At the r2SCAN+rVV10 on rescaled r2SCAN geometries level, interstitial H in W (space group Pm-3n) (another low site, H next to 4 W, 1.79 Å from the nearest ideal W site) (remark: not checked against measurements) shows a relative energy E_rel with respect to the site most favoured by r2SCAN (H with 4 neighbouring W, no zero-point correction) of 0.24 eV.

At the r2SCAN+rVV10 on rescaled r2SCAN geometries level, oxygen in an interstitial position in titanium trialuminide (TiAl3) (space group I4/mmm) (other low-energy O position, 3 Al + 1 Ti coordination, distance to nearest ideal Al site 1.61 Å) (remark: not checked against measurements) shows an energy above the r2SCAN ground-state configuration (O coordinated by 3 Al and 2 Ti, ZPE not included) of 0.12 eV.

According to RPBE on rescaled r2SCAN geometries, oxygen in an interstitial position in nickel monoaluminide (NiAl) (space group Pm-3m) (other low-energy O position, 2 Al + 4 Ni coordination, distance to nearest ideal Al site 1.43 Å) (remark: not checked against measurements) has an energy above the r2SCAN ground-state configuration (O coordinated by 2 Al and 2 Ni, ZPE not included) of 0.06 eV.

According to r²SCAN, interstitial H in TiAlN2 (space group I41/amd) (another low site, H next to 1 N, 0.90 Å from the nearest ideal N site) (remark: not checked against measurements) has a relative energy (above r2SCAN's most stable site, which has H next to 2 Ti and 4 N and 2 Al; without zero-point energy) of 0.10 eV.

At the RPBE on rescaled r2SCAN geometries level, nitrogen in an interstitial position in AlIr (space group Pm-3m) (another low-lying configuration, nitrogen surrounded by 4 aluminum and 2 iridium atoms, 1.50 Å from the nearest iridium position in the pristine host) (remark: not checked against measurements; the real crystal is probably full of vacancies, unlike this ideal one) shows an energy above the r2SCAN ground-state configuration (N coordinated by 4 Al and 2 Ir, ZPE not included) of 0.04 eV.

According to PBEsol on rescaled r2SCAN geometries, phosphorus in an interstitial position in copper dialuminide (CuAl2) (space group I4/mcm) (additional low-lying site, P located 1.54 Å from the nearest unrelaxed Al position and adjacent to 5 Al and 2 Cu, host Al relaxed away from the lattice sites) (remark: not checked against measurements) has a relative energy E_rel with respect to the site most favoured by r2SCAN (P with 4 neighbouring Al, no zero-point correction) of 0.03 eV.

According to r²SCAN, oxygen in an interstitial position in titanium disilicide (TiSi2) (space group Fddd) (additional low-lying site, O in 2-fold Si coordination, offset by 1.26 Å from the nearest unrelaxed Si position) (remark: not checked against measurements) has an energy above the r2SCAN ground-state configuration (O coordinated by 2 Si and 1 Ti, ZPE not included) of 0.04 eV.

According to r2SCAN+rVV10 on rescaled r2SCAN geometries, hydrogen in an interstitial position in trimolybdenum silicide (Mo3Si) (space group Pm-3n) (another low-lying configuration, hydrogen surrounded by 3 molybdenum and 1 silicon atoms, 1.75 Å from the nearest silicon position in the pristine host) (remark: not checked against measurements) has a relative energy E_rel with respect to the site most favoured by r2SCAN (H with 4 neighbouring Mo, no zero-point correction) of 0.12 eV.